DFT results

Within PBEsol, orthorhombic ZrTiN (Cmmm) is found to have a volume per atom of 13.9 Å³ per atom.